Calculated properties

CrGaO6V2 in R3, neutral vanadium interstitial, pure-element reservoirs, 40-atom supercell / HSE (remark: doubtful: it includes the strain energy of another functional's geometry) / formation energy: 1.4 eV
Al9CuMo2 in P312, neutral Cu-on-Mo antisite defect (next to 9 Al and 3 Cu), pure-element reservoirs, 36-atom supercell / r2SCAN+rVV10 / formation energy: 0.1 eV
Al4InLa2Zn3 in P-4m2, neutral In-on-Zn antisite defect (4-fold site), pure-element reservoirs, 30-atom supercell / HSE (remark: doubtful: it includes the strain energy of another functional's geometry) / formation energy: 0.3 eV
Al3In2N8Sc3 in P3m1, neutral In vacancy (site 2 of 2), pure-element reservoirs, 48-atom supercell / r²SCAN / formation energy: 6.3 eV
AlGaSeTe in P3m1, neutral Li interstitial, pure-element reservoirs, 48-atom supercell / rVV10 / formation energy: -0.2 eV
AuPd15Sn4 in P4/mmm, neutral Pd-on-Sn antisite defect (site 2 of 2), pure-element reservoirs, 40-atom supercell / GGA-PBEsol / formation energy: 2.2 eV
Ag3RbTe2 in P-3m1, neutral H interstitial, pure-element reservoirs, 36-atom supercell / GGA-PBEsol / formation energy: 1.1 eV
YZrAs in I4/mmm, neutral Y interstitial, 30-atom cell, from the pure elements / DFT-LDA (remark: doubtful: it includes the strain energy of another functional's geometry) / formation energy: 3.7 eV
Sb2Se3Sn6Te in P-1, neutral Sb interstitial, pure-element reservoirs, 36-atom supercell / r2SCAN+SOC (remark: doubtful: it includes the strain energy of another functional's geometry) / formation energy: 1.0 eV
FePd9Sn2 in P4/mmm, neutral Pd-on-Sn antisite defect, pure-element reservoirs, 24-atom supercell / mBEEF (remark: doubtful: it includes the strain energy of another functional's geometry) / formation energy: 2.1 eV
CaYPt2 in P4/mmm, neutral Ca-on-Y antisite, 32-atom cell, from the pure elements / r²SCAN / formation energy: 0.8 eV
CdS2Te3Zn4 in Cm, neutral S vacancy (next to 4 Zn), pure-element reservoirs, 30-atom supercell / GGA-PBEsol / formation energy: 2.9 eV